{"formula": "copper", "sg": "Fm-3m, cubic", "case": "rhodium replacing copper at the pure edge (1/2)⟨110⟩ dislocation, slip vector 1/2⟨110⟩ on (111), line sense along ⟨112⟩, one defect per 8.7 Å of dislocation length", "xc": "GGA-PBEsol", "shortest interatomic distance to Rh in the bulk crystal [Å]": 2.55, "Löwdin atomic charge on Rh (bulk) [e]": -0.41}
{"formula": "tetragonal (P42/nmc) Hf0.5Zr0.5O2 with La on 6.25% of the cation sites, Ce on 3.12% of the cation sites and compensating vacancies on 1.56% of the O sites", "case": "stress-free, one quasi-random Zr15Hf14La2CeO63 cell", "xc": "GGA-PBEsol", "remark": "not checked against measurements", "calculated bandgap (counting any defect levels) [eV]": 2.05}
{"formula": "aqueous oxidation of the Si-Ge bond of Si(GeH3)(OH)2-GeH3 (a cluster model of SiGe) by peracetic acid with HF", "case": "stepwise oxidation by 1 molar preassociated etchant with 3 added explicit waters", "xc": "PBE0-D3(BJ)/SMD//B3LYP-D4", "remark": "this method missed its lab check; ωB97M-V's barriers for Ge and SiGe are far above those from measured etch rates", "Gibbs free energy barrier at 25 °C (largest rise from the reactants or any preceding minimum) [kJ/mol]": 69.9, "per-bond log10 TST rate (rate in s⁻¹) for 1 M preassociated etchant at T = 25 °C": 0.5}
{"formula": "hafnia", "sg": "P2_1/c, monoclinic", "case": "isostructural with baddeleyite, unique axis b, β = 100°, axis convention a < b < c", "xc": "r²SCAN", "Bader charge of O (on the site beside 3 Hf) [e]": -1.30, "Bader charge of Hf (on the site beside 7 O) [e]": 2.66, "Bader charge of O (on the site beside 4 Hf and 2 O) [e]": -1.36}
{"formula": "aluminum", "sg": "Fm-3m, cubic", "case": "Ti_Al at the (111) CTB, bulk site taken as the zero of energy", "xc": "PBEsol on rescaled r2SCAN geometries (VASP)", "remark": "not checked against measurements; the reference site may not be converged", "site energy at 0.0 Å from the fault center (hexagonal stacking) [eV]": -0.006, "E_site at d = 2.3 Å from the fault center (cubic layer) [eV]": 0.084}
{"formula": "amorphous Al2O3 with 7.2 OH/nm²", "case": "WCl5 adsorbed, 1.11 nm² periodic slab model", "xc": "transition-state theory on HSE06-D3(BJ)//r2SCAN+rVV10", "remark": "not checked against measurements; includes a surface proton's move; one patch of a glass that a learned potential made; the adsorbed molecule has a nearly broken bond; the slab has a lower form", "E_a(molecular desorption, 250 °C) in the Arrhenius rate law [eV]": 2.30, "log10 of the first-order rate constant for molecular desorption in s⁻¹ at 150 °C": -8.5, "log10 of the first-order rate constant for molecular desorption in s⁻¹ at 250 °C": -3.3, "log10 of the first-order rate constant for molecular desorption in s⁻¹ at 350 °C": 0.3, "log10 of the first-order rate constant for molecular desorption in s⁻¹ at 450 °C": 2.8}
{"formula": "the gas-phase reaction SiMe3(NC4H8) + NH3 → SiMe3(NH2) + pyrrolidine", "case": "NC4H8: pyrrolidino", "xc": "PBE0-D3(BJ)", "magnitude of the imaginary vibrational frequency at the first-order saddle point [cm-1]": 897, "breaking N-H bond length in the transition state [Å]": 1.394, "breaking Si-N bond length in the transition state [Å]": 1.908, "length of the incipient N-H bond at the first-order saddle point [Å]": 1.180, "length of the incipient Si-N bond at the first-order saddle point [Å]": 2.123}
{"formula": "individual F adatom on monolayer graphene", "xc": "transition-state theory on r2SCAN+rVV10", "remark": "this method missed its lab check on barriers", "site-to-site jump frequency per path along the easiest direction at 25 °C [s⁻¹]": 4.1e+08, "site-to-site jump frequency per path along the easiest direction at 100 °C [s⁻¹]": 4.2e+09, "site-to-site jump frequency per path along the easiest direction at 250 °C [s⁻¹]": 6.1e+10, "site-to-site jump frequency per path along the easiest direction at 400 °C [s⁻¹]": 2.7e+11}
{"formula": "Au on Ru's site in amorphous Ru50Ta50", "case": "mean over sites", "xc": "RPBE on r2SCAN geometries", "remark": "not checked against measurements; a learned potential made the glass; only 2 sites gave a value", "substitution energy with bulk Au and bulk Ru as reference states [eV]": 0.56}
{"formula": "a-InGaZnO (In:Ga:Zn = 1:1:2)", "case": "O atom (bonded to 1 In, 1 Ga and 2 Zn; 3.21 Å from the defect) at an O vacancy (charge +2; the missing O was bonded to 2 In and 2 Zn; nearest metals In at 2.0 Å, Zn at 2.4 Å, In at 2.5 Å, Zn at 3.2 Å and Zn at 3.3 Å)", "xc": "r²SCAN", "remark": "such values missed their lab check; a learned potential made the glass; includes a lasting rearrangement of the glass", "nuclear quadrupole coupling constant C_Q of ¹⁷O [MHz]": -2.24, "EFG tensor asymmetry": 0.52}
{"formula": "H/NiAl(110) with 13.0 H atoms nm⁻² adsorbed on the originally clean surface", "case": "in-plane supercell area: 0.92 nm2", "xc": "r2SCAN+rVV10", "mean net atomic charge (Bader) before modification, surface Al that gains 1 added H neighbours [e]": 1.51, "mean net atomic charge (Bader) after modification, surface Al with 1 added H neighbours [e]": 1.84, "average initial length of the Al–Ni back bonds left unbroken by the modification, for surface Al atoms that bond to 1 added H [Å]": 2.508, "mean d(Al–Ni) of intact back bonds, post-modification, surface Al with 1 added H [Å]": 2.480}
{"formula": "gas-phase dissociative ionization e⁻ + AlMe2Et → AlMe2⁺ + C2H5 + 2 e⁻", "xc": "ωB97M-V//ωB97X-D3(BJ)", "remark": "not checked against measurements", "thermochemical threshold at 0 K [eV]": 9.36}